1. Hf2TiNbN4(100) (I-4m2, tetragonal), 8.8 Å slab: DFT (PBEsol) WF 2.59 eV